Calculations on the gas-phase ion-pair formation e⁻ + SiH2FBr → SiH2F⁺ + Br⁻ + e⁻ with CCSD(T)//ωB97X-D3(BJ) (remark: not checked against measurements) yield a minimum energy thermochemically required for the reaction at 0 K of 8.90 eV.